Calculated properties

HSEsol+SOC predicts that Ga2Pt3Sr (space group P6/mmm, #191) (remark: without LO-TO splitting) has a highest optical phonon frequency at Γ of 253 cm-1.